Computed values

Calculations on a polar o-phase (Pca21) ZrO2 (111) film with 3 layers of metal ions and vacuum on both sides (uncapped film with its in-plane lattice relaxed, polar direction c, areas of the unrelaxed cut, sides named by that cut's polarization) with r2SCAN on r2SCAN+rVV10 geometries (remark: not checked against measurements; the film left that phase as it relaxed, and what it became depends on the search) yield a surface excess energy per unit area relative to the parent crystal, averaged over both sides of 1.056 J/m^2, a ΔE_tot w.r.t. the bulk P21/c phase of 552.6 meV per cation and a vacuum level on the side the polarization points toward minus that on the opposite side of 0.00 eV.

Calculations on the Mg–vacancy pair moving on the Zn sublattice in wurtzite ZnO (space group P6_3mc, no. 186) (path: the lowest for long-range travel within one plane, charge -2) with DFT-HSE06 (remark: a rival form or path lies close; not checked against measurements) yield a lowest principal value of the migration dipole tensor, P_saddle − ⟨P_ground⟩ with the ground state averaged over its orientations (positive when it dilates the lattice) of -4.4 eV, a middle eigenvalue of ΔP = P_saddle − ⟨P_ground state⟩, with ⟨ ⟩ the average over orientations (positive for lattice expansion) of 1.4 eV and a max. principal value of the migration dipole tensor, transition state minus orientational average of the ground state (> 0 for expansion) of 3.1 eV.

With RPBE + a wind-force scattering model, we obtain for the jump of one host Si atom into a neighboring Si vacancy in HfSi2 (space group Cmcm) (2.58 Å jump with fractional vector -0.5, 0, -0.5, from the 4c Si site whose nearest neighbor is Si at 2.58 Å to an equivalent one) (remark: the same calculation in r2SCAN missed its lab check; its sign is often wrong in transition metals) a wind effective valence times resistivity, K, with the current parallel to the atomic jump (negative sign for a wind force along the electron flow) of -151 μΩ·cm.

With HISS, we obtain for oxygen vacancy in amorphous indium–gallium–zinc oxide (In:Ga:Zn atomic ratio 5:1:3) (Δμ = 0 relative to ½O2, EF = CBM, sample 4 with 168 atoms) (remark: a learned potential made the glass; not checked against measurements) a defect formation energy at the lowest-energy site, q = 0 of 3.02 eV.

With PBE0-D3(BJ)//ωB97X-D3(BJ), we obtain for the gas-phase dissociative ionization e⁻ + Rh(Me-amd)(CO) → Rh(Me-amd)⁺ + CO + 2 e⁻ (Me-amd: N,N'-dimethylacetamidinato) (remark: not checked against measurements) a thermodynamic threshold energy at 0 K of 8.69 eV.

With PBEsol ΔSCF on HSE06 geometries, we obtain for an O atom (bonded to 4 Al at 1.81 to 1.99 Å; 3.9 Å from the defect's centre; 3.2 Å into the amorphous Al2O3 from the interface) at an O vacancy (charge +2; 5.8 Å into the amorphous Al2O3 from the interface) in a stack of Al2O3 on cation-terminated In0.5Ga0.5As(001) (remark: atoms' shifts narrowly missed their lab check; one small model of the interface; the alloy is an ordered stand-in; atoms move off their sites) a ΔBE(O 1s) vs. the interior mean of defect-free amorphous Al2O3 of 0.72 eV, an initial-state O 1s CLS vs. the mean line of the defect-free a-Al2O3 interior of 0.98 eV and a final-state shift ΔEFS(O 1s) vs. the mean line inside a-Al2O3 without the defect of -0.26 eV.

Calculations on the reaction O-H* + GeH4 → O-GeH3* + H2 on a-HfO2 with an OH site density of 6.7 sites/nm² (A = 1.19 nm², P = 10 Pa) with transition-state theory on optB88-vdW//r2SCAN+rVV10 (remark: r2SCAN+rVV10 missed its lab check on sticking probabilities; one patch of a glass that a learned potential made) yield a base-10 logarithm of the per-site net rate in s⁻¹ at 150 °C, assuming no competing reactions of -12.9, a base-10 logarithm of the per-site net rate in s⁻¹ at 250 °C, assuming no competing reactions of -10.3, a base-10 logarithm of the per-site net rate in s⁻¹ at 350 °C, assuming no competing reactions of -8.6 and a base-10 logarithm of the per-site net rate in s⁻¹ at 450 °C, assuming no competing reactions of -7.3.

With LAK on r2SCAN geometries, we obtain for a Ga atom (bonded to 5 O; to 4 O without the defect; 2.56 Å from the defect) at an O vacancy holding two H (charge +2; as one H on metal and a hydroxyl; the missing O was bonded to 1 In and 2 Ga; nearest metals Ga at 1.9 Å, Ga at 2.1 Å, In at 2.3 Å, Zn at 2.9 Å and Zn at 3.1 Å) in InGaZnO4 with an amorphous structure (remark: such values missed their lab check; a learned potential made the glass; includes a lasting rearrangement of the glass) a C_Q(⁷¹Ga) of -29.1 MHz.

Calculations on the reaction AcOH → OAc* + H* (by O-H scission, opening one of the surface's Si-O bonds; AcOH = acetic acid) on methyl-terminated amorphous SiO2 with residual OH (2.8 Si-CH3 and 1.4 OH per nm²), a model of SiOCH (1.45 nm² supercell) with optB88-vdW//r2SCAN+rVV10 (remark: r2SCAN+rVV10 missed its lab check on barriers; one patch of a glass that a learned potential made; the slab may have a lower form) yield an energy of the transition state with respect to the separated reactants of 0.70 eV.

With r2SCAN ΔSCF, we obtain for B on Si's site next to a vacancy of C in 4H-SiC (space group P63mc) (4H polytype, charge +1, on the C site with 4 Si at 1.88 to 1.90 Å and the Si site with 4 C at 1.89 to 1.90 Å, atom: C with 1 B at 1.64 Å and 3 Si at 1.91 to 1.92 Å, 1.6 Å from the defect) (remark: such values missed their lab check) a C 1s binding energy shift with respect to the corresponding site in the pristine bulk of 0.49 eV, a C 1s binding energy minus its site-averaged value in the defect-free lattice of 0.52 eV, an initial-state contribution to the C 1s core-level shift relative to the same site in the perfect crystal of 0.52 eV and a screening contribution to the C 1s binding-energy shift with respect to the corresponding site in the pristine crystal of -0.03 eV.

Calculations on interstitial H near SiO2 on Si-strained Si0.75Ge0.25(001) (8.3 Å into the Si0.75Ge0.25 from interface 1, bonded to 1 Ge + 1 Si at charge +1, bonded to 1 Si at charge -1, Fermi level at the VBM of Si0.75Ge0.25, against H2 molecules) with DFT-r2SCAN (remark: one site in one model; not checked against measurements) yield a formation energy of the +1 charge state of 1.29 eV, a formation energy of the 0 charge state of 1.74 eV and a formation energy of the -1 charge state of 1.78 eV.

Calculations on an In atom (neighbours O at 2.05, 2.15, 2.16, 2.17, 2.31 and 2.42 Å; nearest metal Zn at 3.13 Å; 4.06 Å from the defect) at an O vacancy (charge +1; the missing O was bonded to 3 Ga; nearest metals Ga at 1.8 Å, Ga at 1.8 Å, Ga at 2.4 Å, Ga at 3.3 Å and Zn at 3.4 Å) in amorphous InGaZnO_x (In/Ga/Zn molar ratio 1/2/1) with HSE06 on r2SCAN geometries (remark: not checked against measurements; a learned potential made the glass; this method's Ga and In couplings were 30 to 70% too small in two measured radicals; the isotropic part lacks core polarization; this form is never the stable one in HSE06) yield an A_iso(¹¹⁵In) of 18.7 MHz, an A_min(¹¹⁵In) (hyperfine principal value of smallest magnitude) of 17.5 MHz, a ¹¹⁵In hyperfine interaction along the principal axis of second-strongest coupling of 18.0 MHz and a largest-magnitude principal value of the ¹¹⁵In hyperfine tensor of 20.6 MHz.

Calculations on P42/nmc Hf0.5Zr0.5O2 containing 6.25 cation% Sc, compensating O vacancies on 1.56% and further uncompensated O vacancies on 3.12% of the O sites (fully relaxed, single Hf15Zr15Sc2O61 SQS) with DFT-HSE06 (remark: not checked against measurements; the tetragonal cell is distorted, and is tetragonal only on average) yield a min(apc, bpc, cpc) of 5.069 angstrom, an intermediate-length cell edge in the pseudocubic setting of 5.071 angstrom and a largest of the three pseudocubic cell lengths of 5.163 angstrom.

With PBE0-D3(BJ)//ωB97X-D3(BJ), we obtain for the post-reaction complex for the gas-phase ligand metathesis TaBr5 + AlI3 → TaBr4I + AlBrI2 (spin-zero state) (remark: not checked against measurements) an enthalpy relative to the separated reactants at 298 K of -91.8 kJ/mol.

Calculations on a substitutional Zn impurity at the Al site (ZnAl) in In3AlAs4 (space group P-43m, no. 215) (chemically ordered alloy) with DD-RSH-CAM + a hydrogenic model with r2SCAN's band mass (remark: spin-orbit coupling matters here, and is left out; this method missed its lab check) yield an acceptor ionization energy (0/1-) of 0.04 eV and an E_CBM - E(0/1-) of 1.11 eV.

With transition-state theory on r2SCAN-D4//PBE0-D3(BJ), we obtain for the gas-phase reaction Ta(iBu)F4 → TaHF4 + Me2C=CH2 (remark: not checked against measurements; the saddle lies below the separated products) a log10 of the first-order rate coefficient at the high-pressure limit, in s⁻¹, at 200 °C of 0.1, a log10 of the first-order rate coefficient at the high-pressure limit, in s⁻¹, at 300 °C of 2.3 and a log10 of the first-order rate coefficient at the high-pressure limit, in s⁻¹, at 400 °C of 3.8.

With DFT-r2SCAN, we obtain for InAs (F-43m) with 6.25% of the As atoms replaced by S (1.1×10²¹ cm⁻³) (ordered neutral dopants, r2SCAN+rVV10 lattice parameters of the pristine host, spin-orbit coupling neglected) (remark: not checked against measurements) an εF − εc for rigid undoped-host bands at matched electron concentration of 1.450 eV and a g(EF) of the undoped host in the rigid-band model at equal electron concentration of 5.3e+21 per eV per cm³.

With transition-state theory on HSE06-D3(BJ)//r2SCAN+rVV10, we obtain for the etch step (*N)2SiF2 + H2O(g) → (*N)SiF2(OH) + *NH (H2O breaking the Si-N back bond; once the site has reacted with 1 HF; the site also has a dative bond to *NH2) on β-Si3N4(0001) terminated with 6.0 NH2/nm² and 6.0 NH/nm² (1.50 nm² surface cell) (remark: r2SCAN+rVV10 missed its lab check on barriers; a higher saddle may lie on the way) a log10 of the rate in s⁻¹ at which a free site reacts over the barrier with the gas at 1 Torr, 25 °C of -7.7, a log10 of the rate in s⁻¹ at which a free site reacts over the barrier with the gas at 1 Torr, 250 °C of -3.8, a log10 of the rate in s⁻¹ at which a free site reacts over the barrier with the gas at 1 Torr, 600 °C of -1.7, a log10 of the rate constant (s⁻¹) from the adsorbed state at 25 °C of -5.4, a log10 of the rate constant (s⁻¹) from the adsorbed state at 250 °C of 1.9 and a log10 of the rate constant (s⁻¹) from the adsorbed state at 600 °C of 5.8.

With DFT-r2SCAN, we obtain for polar orthorhombic (Pca21) ZrO2 with Ti on 6.25% of the cation sites (stress-free, single Zr30Ti2O64 special quasirandom structure, collective polarization reversal through the nonpolar tetragonal intermediate) (remark: the same calculation in r2SCAN+rVV10 missed its lab check; real films switch at far lower fields) an intrinsic coercive field for forward switching, from the steepest slope of the energy path of 7.6 MV/cm and an intrinsic coercive field from the maximum slope of the switching path, backward of 10.0 MV/cm.

With r2SCAN+rVV10, we obtain for perovskite SrTiO3 ((111) film clamped to the lattice of LaNiO3, space group C2/m) (remark: not checked against measurements) an O character of the VBM of 0.98 and a normalised weight w_Ti at the conduction band edge of 0.93.

Calculations on the gas-phase reaction FeCpEt(CO)2 → FeCp(CO)2 + Et with a collision-limit estimate on PBE0-D3(BJ) (remark: not checked against measurements) yield a common logarithm of an upper bound on the high-pressure-limit rate constant in s⁻¹ at 200 °C of 3.7, a common logarithm of an upper bound on the high-pressure-limit rate constant in s⁻¹ at 300 °C of 6.6 and a common logarithm of an upper bound on the high-pressure-limit rate constant in s⁻¹ at 400 °C of 8.7.

With DD-r2SCAN, we obtain for a substitutional O impurity at the As site (OAs) in B3 AlAs (minimum-energy configuration at every charge state) (remark: not checked against measurements) a minimum eigenvalue of the elastic dipole tensor P(q = -1), electron chemical potential at the VBM (positive for a defect that expands the host) of -18.6 eV, a middle eigenvalue of the elastic dipole tensor, charge state -1, EF at the valence band maximum (positive for lattice expansion) of -15.4 eV and a largest elastic dipole eigenvalue at charge -1, Fermi energy at the valence-band maximum (positive if the lattice expands) of -1.9 eV.

With LAK ΔSCF on r2SCAN geometries, we obtain for a Ga atom (neighbours O at 1.91, 1.95, 1.98 and 2.02 Å; H at 1.67 Å; nearest metal Ga at 2.89 Å; 1.67 Å from the defect) at an O vacancy holding one H (charge +1; as H on metal; the missing O was bonded to 2 Ga and 1 Zn; nearest metals Ga at 1.9 Å, Zn at 1.9 Å, Ga at 2.4 Å, Ga at 2.4 Å and Ga at 3.4 Å) in amorphous In-Ga-Zn oxide (In:Ga:Zn = 2:1:1) (remark: not checked against measurements; a learned potential made the glass; without the cell's charged background, about 0.2 eV higher per unit of positive charge) a Ga 2p core-level shift (CLS) from the mean Ga binding energy in the pristine film of 0.50 eV.

With ωB97X-D3(BJ), we obtain for gaseous SeBr2⁺ (doublet, cation of: selenium dibromide) a zero-point energy EZP of 0.052 eV.

With harmonic transition-state theory on r2SCAN+rVV10//rev-vdW-DF2, we obtain for the reaction TaH3Cp2* + H* → TaH3(Cp)* + CpH* on Si-terminated TaSi2(10-12) (remark: the same calculation in rev-vdW-DF2 missed its lab check on barriers; the surface itself rearranges; a lower path, on which other bonds change too, may exist; only an estimate, as no saddle converged; further bonds break past the saddle) a log10 of the reverse rate coefficient in s⁻¹ per surface site at 300 °C, for unit coverages of the reacting species of -13.9.

With DFT-r2SCAN, we obtain for an In atom (bonded to 5 O at 2.08 to 2.18 Å) in amorphous InGaZnO_x (In/Ga/Zn molar ratio 4/1/1) (quenched sample no. 1, free of defects) (remark: such values missed their lab check, which had only other elements; a learned potential made the glass; the sign means little, as η is near 1) a quadrupole coupling constant C_Q of ¹¹⁵In of 175 MHz and an asymmetry parameter η of the electric field gradient tensor of 0.93.

With ωB97M-V/SMD//B3LYP-D4, we obtain for the first transition state in the aqueous cleavage of the Si-O bond of Si(OSiH3)2(NH2)-OSiH3 (a cluster model of silicon oxynitride) by HF (3 further explicit waters, etchant at 1 mol/L, associative path; at this point: Si-F forms) a Si-O Wiberg bond order (bond to the leaving group) of 0.76, an IAO charge on the central Si atom of 1.91 e, a q_IAO(leaving O) of -1.00 e and a WBI(Si–F, forming) of 0.16.

Calculations on a vacancy of O next to a vacancy of O in bixbyite In2O3 (space group Ia-3) (net spin 1 μB at charge +3 and 0 μB at charge +2, in a metastable form at charge +3) with DFT-r2SCAN (remark: one charge is never the lowest (negative U); the pair isn't bound at some charges; the host also self-traps holes; such energies were too low in their lab check) yield a vertical absorption energy for exciting a valence band electron to the defect at charge +3 of 1.07 eV.

With CCSD(T)//ωB97X-D3(BJ), we obtain for gaseous Fe(O2CH) (name: (formato)iron) (remark: not checked against measurements; a ground state's spin is unsure) a vertical ionization potential of 7.72 eV, an IP_ad of 7.42 eV, an electron affinity (vertical) of 0.92 eV and an adiabatic electron affinity EA_ad of 1.00 eV.

Calculations on an isolated W adatom on Mo(110) with DFT-PBEsol (remark: the same calculation in r2SCAN+rVV10 missed its lab check on barriers) yield an activation energy for adatom hopping along the easiest direction of 0.712 eV.

With DFT-HSE06, we obtain for a Si dangling bond (backed by three Si, a centre of the Pb family) near the interface of nitrided SiO2/Si(001) system (1.0 Å deep in Si, measured from interface 1) (remark: one site in one model) a total spin moment in charge state +1 of 0.00 Bohr magnetons, a d(Si–Si), shortest bond of the Si atom, q = +1 of 2.312 angstrom and an IAO charge on the silicon atom (q = +1) of 0.22 e.

Calculations on P-site C at the (111) ISF in GaP (space group F-43m, no. 216) (q = -1) with PBEsol on r2SCAN geometries (remark: not checked against measurements) yield a dopant segregation energy at the site closest to the fault plane, taken from the side of the polar fault with the lower dopant energy, negative values meaning segregation is favored of 0.056 eV and a minimum segregation energy over sites near the planar fault, for the side of the polar fault on which the defect has the lower energy, negative if bound to the fault of 0.004 eV.